Computed values

amorphous InGaZnO₄ slab bearing 6.9 OH per square nanometer of surface, band of the O-H stretch of hydrogen-bonded OH bonded to two Zn (one mode per cell) at the reacting site after the step O-SiH2(NEt2)* + H2O → O-SiH2(OH)* + HNEt2 (earlier: SiH2(NEt2)2 binds at O-H and loses NEt2 as HNEt2), 1.2 nm² per periodic cell / PBEsol (remark: such values missed their lab check in r2SCAN+rVV10; one small patch, and a learned potential made the glass; the product may have lower forms) / harmonic wavenumber: 3430 cm-1
Si(100)-(2×1):H with one H per dimer atom, etch step (*Si)2(*SiH)SiBr + Br2(g) → (*Si)2SiBr2 + *SiHBr (Br2 breaking the Si-Si dimer bond), A_cell = 1.18 nm² / HSE06-D3(BJ)//r2SCAN+rVV10 with a ωB97M-V cluster correction (remark: not checked against measurements) / adsorption energy before reaction (negative if bound): -0.41 eV
Ru [Fm-3m], cleavage on the (311) plane, cut between atomic planes 1.14 Å apart / r2SCAN (remark: r2SCAN probably overstates the clean faces' magnetism) / largest atomic magnetic moment (at a rigid opening of 2.6 Å): 0.67 μB / largest atomic magnetic moment (at a rigid opening of 3.6 Å): 0.84 μB / largest atomic magnetic moment (rigidly separated, far apart): 0.87 μB
perovskite-type BaZrO₃ co-doped on the Zr sublattice with 1 Mg and 2 Nb per 8 formula units, most stable configuration found, fully relaxed, P4/m symmetry, pseudocubic a ≤ b ≤ c / PBEsol on r2SCAN+rVV10 geometries (remark: not checked against measurements; its symmetry isn't settled) / mean Born effective charge of Ba along a: 2.75 e / mean Born effective charge of Ba along b: 2.78 e / mean Born effective charge of Ba along c: 2.78 e / mean Born effective charge of Mg along a: 2.50 e / mean Born effective charge of Mg along b: 2.75 e / mean Born effective charge of Mg along c: 2.75 e
the reaction CC(O)O* → CO2* + C* on Rh(100) / RPBE//rev-vdW-DF2 / activation barrier from the adsorbed reactant: 0.34 eV
β-Ga₂O₃ [C2/m], complex formed by Fe replacing Ga and Al replacing Ga, charge +1, spin 2, on the Ga site with 6 O at a mean 2.00 Å and the Ga site with 6 O at a mean 2.00 Å, about C1 symmetry, nucleus: O with 2 Ga at 1.87 to 1.99 Å, 1 Al at 1.97 Å and 1 Fe at 2.18 Å, 2.18 Å from the atom with the most spin / HSE06 (remark: the ground state is unsure) / principal ¹⁷O hyperfine value (smallest in size): -7.95 MHz / principal ¹⁷O hyperfine value (middle in size): -8.00 MHz / principal ¹⁷O hyperfine value (largest in size): -20.3 MHz / core-polarization part of the isotropic ¹⁷O hyperfine coupling: 2.99 MHz
tetragonal (P42/nmc) ZrO2 with Al on 6.25% of the cation sites and compensating vacancies on 1.56% of the O sites, with the dopants filling adjacent cation planes in turn, normal to the polar phase's c axis, stress-free, Zr30Al2O63 cell / HSE06 on r2SCAN+rVV10 geometries (remark: the same calculation in r2SCAN+rVV10 missed its lab check) / energy relative to the polar Pca21 phase: 11.5 meV per formula unit
adsorbed W atom on the Si-terminated (112) surface of tetragonal WSi₂ carrying 4.8 preadsorbed CH per nm², slab cell with a surface area of 1.24 nm² / rev-vdW-DF2 (remark: the layer rearranges into a higher form than its reference, and a lower one may exist) / shortest bond from adsorbate W to surface Si: 2.47 Å / shortest bond from adsorbate W to surface W: 3.07 Å
gaseous Sb(tBu)Cl2, name: (tert-butyl)dichloroantimony / ωB97M-V without VV10//ωB97X-D3(BJ) (remark: not checked against measurements) / mean static electronic polarizability: 17.8 Å³
amorphous In-Ga-Zn oxide (In:Ga:Zn = 3:2:1), O atom (bonded to 2 Ga and 1 Zn; 3.88 Å from the defect) at an O vacancy with one H 2.9 Å away (charge -1; as H on metal; the missing O was bonded to 1 In, 1 Ga and 2 Zn; the metals nearest to the vacant site are Ga at 1.7 Å, In at 1.9 Å, Zn at 2.2 Å, Zn at 2.3 Å and In at 3.6 Å) / HSE06 on r2SCAN geometries (remark: such values missed their lab check; a learned potential made the glass; it may ionize in a larger cell; metals trap two of the electrons, and in HSE06 such forms are almost never as stable as charge +1) / quadrupole coupling C_Q of ¹⁷O: 5.27 MHz
alpha-Al₂O₃, Mo replacing Al, charge +2, spin 1/2, about C1 symmetry, nucleus: Al with 6 O at 1.84 to 1.96 Å, 3.32 Å from the atom with the most spin / PBEsol on HSE06 geometries / quadrupole coupling eQVzz/h of ²⁷Al: -1.62 MHz / net spin on the atom (in its Voronoi cell): 0.006 electrons
a-InGaO (In:Ga = 1:5), In atom (bonded to 4 O at 2.01 to 2.07 Å), defect-free, melt-quenched sample 7 / LAK on r2SCAN geometries (remark: such values missed their lab check, which had only other elements; a learned potential made the glass; the sign means little, as η is near 1) / quadrupole coupling C_Q of ¹¹⁵In: 297 MHz
uncovered AlN (101̄0) crystal face, etch step (*F)(*NH)AlF2 → the surface without it + AlF3(g) (AlF3 leaving; once the site has reacted with 3 HF), A_cell = 0.93 nm² / HSE06-D3(BJ)//r2SCAN+rVV10 (remark: not checked against measurements; a higher saddle may lie on the way; it's only for a move to another site; the saddle may be that of another motion) / activation barrier (from an intermediate): 0.20 eV / reverse barrier (from the adsorbed products): 0.22 eV / overall barrier (largest rise from any state to a later one, desorption included): 4.11 eV
monoclinic HfO₂ [P2₁/c], complex formed by S replacing O and Al replacing Hf, charge 0, spin 1/2, on the O site with 3 Hf at a mean 2.08 Å, about C1 symmetry, nucleus: Hf with 7 O at 2.08 to 2.24 Å and 1 S at 3.02 Å, 3.02 Å from the atom with the most spin / PBEsol on HSE06 geometries (remark: this charge is never the stable one; the isotropic part lacks core polarization) / isotropic ¹⁷⁷Hf hyperfine coupling a: -9.40 MHz / axial ¹⁷⁷Hf hyperfine coupling b (A∥ = a + 2b): 0.23 MHz
initially clean Al(111) surface with O at a coverage of 7.3 × 10¹⁴ cm⁻², recoil ejection of O from the surface, topmost O, bonded to 3 Al atoms of the slab, initial velocity along the outward normal, 0.83 nm² supercell, T = 0 K / r2SCAN molecular dynamics (remark: this method missed its lab check on differences between elements' cohesive energies; from the kinematics of one elastic head-on hit from behind, so not a sputtering threshold) / minimum He ion energy to give the threshold recoil: 16.2 eV / minimum Ne ion energy to give the threshold recoil: 10.5 eV / minimum Ar ion energy to give the threshold recoil: 12.7 eV / minimum Kr ion energy to give the threshold recoil: 19.2 eV / minimum Xe ion energy to give the threshold recoil: 26.7 eV / minimum electron energy to give the threshold recoil: 70.6 keV
interstitial H in amorphous In-Mg oxide (In:Mg = 5:1), 145-atom sample no. 5, Fermi level at the conduction band minimum, against ½H2 / HISS (remark: a learned potential made the glass; the activation energy is too high, to judge by measurements on In-Ga-Zn oxides) / lowest formation energy plus long-range migration barrier (charge +1): -0.15 eV